Q: What does DFT (r2SCAN) give for tetragonal AuInS<sub>2</sub> (P4<sub>2</sub>/m) (+1% isotropic strain within the (001) plane) (remark: doubtful: it relaxed to a cell whose proportions differ from the given one's by over 8%)?
A: The hole effective mass (harmonic mean over directions) is 2.052 mₑ, the energy difference ΔE with respect to the unstrained lattice is 0.140 meV atom⁻¹ and the average in-plane stress (tensile positive) is 0.122 GPa.

Task: estimate the DFT (LDA) result for tetragonal CoAu<sub>5</sub> (P4/mmm) (+1.5% isotropic strain within the (001) plane).
Answer: mean atomic volume 15.9 Å^3/atom

Task: estimate the rVV10 result for C12F8N4O2 (C2/m) (remark: doubtful).
Answer: electron effective mass 5.24 mₑ

Task: estimate the rVV10 result for tetragonal Y<sub>2</sub>CoIn<sub>8</sub> (P4/mmm) (remark: doubtful: it includes the strain energy of another functional's geometry).
Answer: ΔE<sub>f</sub> -0.27 eV atom⁻¹

Task: estimate the HLE17 result for monoclinic Sr<sub>2</sub>CPNIBr (Pm) (using the Ba<sub>2</sub>CPNIBr cell parameters) (remark: doubtful).
Answer: electron effective mass 2.54 mₑ

Q: What does r2SCAN-L give for V5Ta (P-62m)?
A: The N(E) within ~0.2 eV of E<sub>F</sub> is 1.678 states/eV per atom.

Task: estimate the DFT (PBEsol) result for trigonal Mn<sub>6</sub>CN<sub>2</sub> (P-31m) (P = 10 GPa).
Answer: N(E) within ~0.2 eV of E<sub>F</sub> 0.934 states/eV per atom, spin polarization ratio near the Fermi energy 15.76 %, shear modulus (VRH average) 116.7 GPa, VRH Young's modulus 307.2 GPa, elastic stiffness c11 394.2 GPa and elastic stiffness c12 193.6 GPa

Task: estimate the revTPSS result for trigonal LiHf<sub>2</sub>Cl<sub>6</sub> (P-31m) (P = 1 GPa).
Answer: computed E<sub>g</sub> 0.00 eV

Task: estimate the DFT (r2SCAN) result for monoclinic GeSnC (P2/c) (remark: doubtful: the cells may differ in a second way, such as a distortion that only some of them made, so their differences needn't come from the stated change).
Answer: N(E) within ~0.4 eV of E<sub>F</sub> 0.069 states/eV per atom

Task: estimate the MACE-MPA-0 (machine-learned potential) result for orthorhombic W<sub>2</sub>Ru<sub>5</sub>Cu (Amm2).
Answer: min. optical phonon freq. at Γ (imag. as negative) 77.84 1/cm

Q: What does hybrid DFT (HSE06) give for tetragonal Lu<sub>5</sub>SbBi<sub>4</sub> (I4/m)?
A: The N(E) within ~0.2 eV of E<sub>F</sub> is 0.099 states/eV per atom.

Task: estimate the hybrid DFT (HSE06) result for VAu3 (Pm-3m) (on the lattice of VRh3).
Answer: computed E<sub>g</sub> 0.00 eV

Q: What does rev-vdW-DF2 give for Y2Ag5Si2 (P4/mmm)?
A: The ΔE<sub>f</sub> is -0.24 eV atom⁻¹.

Q: What does MS-PBEl give for tetragonal LuMnRuGe<sub>2</sub> (I-4m2)?
A: The net magnetization is 0.56 μB per atom.

Q: What does DFT (r2SCAN) give for orthorhombic Ba<sub>2</sub>SrY<sub>3</sub>Ag<sub>3</sub>Sn<sub>3</sub> (Imm2) ((100) in-plane biaxial strain of +2%, no out-of-plane cell relaxation)?
A: The computed E<sub>g</sub> is 0.00 eV.

Q: What does hybrid DFT (HSE06) give for Hf4InC2Sb (P-6m2) (at 2.5 GPa)?
A: The computed E<sub>g</sub> is 0.00 eV.

Q: What does EAM (force field) give for tetragonal CoNi<sub>5</sub>Ti (I4mm)?
A: The shear modulus (VRH average) is 56.73 GPa, the VRH Young's modulus is 150.2 GPa, the elastic stiffness c11 is 225.1 GPa, the elastic stiffness c12 is 71.87 GPa, the elastic stiffness c13 is 129.7 GPa and the elastic stiffness c33 is 169.3 GPa.

Q: What does DFT (PBEsol) give for TiMnIrRu (P42/mmc)?
A: The net magnetization is 0.96 μB per atom.

Q: What does DFT (LDA) give for tetragonal MgPb<sub>2</sub>S<sub>2</sub>Se (I4mm)?
A: The computed E<sub>g</sub> is 0.87 eV.

Q: What does DFT (r2SCAN) give for monoclinic CaPb<sub>2</sub>Te<sub>3</sub> (C2/m)?
A: The computed E<sub>g</sub> is 1.63 eV.

Task: estimate the PET-OMAD-S (machine-learned potential) result for orthorhombic Na<sub>3</sub>BrI<sub>2</sub> (Imm2).
Answer: shear modulus (VRH average) 1.61 GPa, VRH Young's modulus 4.60 GPa, ν<sub>H</sub> 0.434, longitudinal sound speed in the polycrystalline material 2.243 km/s, shear sound speed (polycrystalline) 0.766 km/s and elastic Debye temperature θ<sub>D</sub> 75.37 K

Q: What does PET-OMat-S (machine-learned potential) give for orthorhombic GeSiO<sub>4</sub> (C222<sub>1</sub>) (+1.5% isotropic strain within the (010) plane)?
A: The mean atomic volume is 15.7 Å^3/atom.

Q: What does vdW-DF give for MoIr3Pt4 (I4/mmm) (on the lattice of MoCo3Pt4)?
A: The N(E) within ~0.2 eV of E<sub>F</sub> is 1.095 states/eV per atom.

Q: What does SevenNet-l3i5 (machine-learned potential) give for monoclinic PtPdGeSi (Pm) (uniaxial [001] strain of +1%)?
A: The energy difference ΔE with respect to the unstrained lattice is 0.348 meV atom⁻¹ and the σ<sub>uniaxial</sub> (tensile > 0) is 0.679 GPa.